Crystal; Space group; System; Method; Result; measured
antifluorite Be₂C; -; -0.8% equibiaxial strain in (001); DFT (PBEsol); "Hill-averaged shear modulus GH 247.1 GPa; Young's modulus (Voigt–Reuss–Hill average) 538.5 GPa; elastic strain energy 2.045 meV per atom; average of the two in-plane principal stresses (tension taken as positive) -4.970 GPa; Hill-averaged Poisson ratio 0.090"; unstrained Be2C (Fm-3m): Young's modulus = 310 GPa (fibre or wire, along its axis), Poisson's ratio = 0.1
NaMgAs; P4/nmm; -; DFT (PBEsol); "Hill-averaged shear modulus GH 21.19 GPa; Young's modulus (Voigt–Reuss–Hill average) 53.00 GPa; elastic modulus C11 79.13 GPa; elastic modulus C12 6.82 GPa; elastic modulus C13 20.11 GPa"; -